Computed values

DD-RSH-CAM with spin-orbit coupling gives LiGe2N3 (Cmc21) a computed energy by which the lowest direct gap exceeds the band gap with the DD-RSH-CAM functional of 0.00 eV.

DD-RSH-CAM with spin-orbit coupling gives Ca<sub>3</sub>Mg<sub>2</sub>Sb<sub>2</sub>Te<sub>2</sub> (#166) a computed energy by which the lowest direct gap exceeds the band gap with the DD-RSH-CAM functional of 0.92 eV.

DD-RSH-CAM with spin-orbit coupling predicts that Ca<sub>5</sub>Sb<sub>3</sub>F (#62) has a computed energy by which the lowest direct gap exceeds the band gap with the DD-RSH-CAM functional of 0.00 eV.

DD-RSH-CAM with spin-orbit coupling gives ZnBeS<sub>2</sub> (zinc beryllium sulfide) (#26) a computed energy by which the lowest direct gap exceeds the band gap with the DD-RSH-CAM functional of 0.10 eV.

DD-RSH-CAM with spin-orbit coupling gives Sr<sub>3</sub>Ga<sub>2</sub>O<sub>5</sub>I<sub>2</sub> (#139) a computed energy by which the lowest direct gap exceeds the band gap with the DD-RSH-CAM functional of 0.00 eV.

DD-RSH-CAM with spin-orbit coupling predicts that Rb<sub>2</sub>MgCl<sub>4</sub> (rubidium magnesium chloride) (#139) has a computed energy by which the lowest direct gap exceeds the band gap with the DD-RSH-CAM functional of 0.18 eV.

DD-RSH-CAM with spin-orbit coupling gives PbO<sub>2</sub> (lead oxide) (#164) a computed energy by which the lowest direct gap exceeds the band gap with the DD-RSH-CAM functional of 0.22 eV.

DD-RSH-CAM with spin-orbit coupling gives ZnAl2Se4 (I-4) a computed energy by which the lowest direct gap exceeds the band gap with the DD-RSH-CAM functional of 0.00 eV.

DD-RSH-CAM gives LiMgH<sub>3</sub> (lithium magnesium hydride) (#161) a computed energy by which the lowest direct gap exceeds the band gap with the DD-RSH-CAM functional of 0.32 eV.

DD-RSH-CAM with spin-orbit coupling gives Tl<sub>2</sub>Zn<sub>3</sub>S<sub>4</sub> (thallium zinc sulfide) (#115) a computed energy by which the lowest direct gap exceeds the band gap with the DD-RSH-CAM functional of 0.42 eV.

DD-RSH-CAM with spin-orbit coupling gives Cd<sub>2</sub>Br<sub>3</sub> (cadmium bromide) (#164) a computed energy by which the lowest direct gap exceeds the band gap with the DD-RSH-CAM functional of 0.95 eV.